Simulation summary

Task: estimate the DFT-LDA result for 2H-GaSb (remark: doubtful: it includes the strain energy of another functional's geometry).
Answer: formation energy -0.10 eV/atom
Measurements on GaSb (F-43m) find a formation enthalpy of -43.9 kJ/mol, or -0.227 eV/atom (298 K).

Task: estimate the GGA-PBEsol result for tetragonal Mo2PbCaO8 (I-4).
Answer: formation energy -2.21 eV/atom

Q: What does PBE+D3(BJ) give for a sheet of NbWMo2S8 (Pm) (1 layer)?
A: The formation energy is -0.94 eV/atom.

Task: estimate the PBE+D3(BJ) result for LiH4N3C3O4 (P-1).
Answer: formation energy -0.93 eV/atom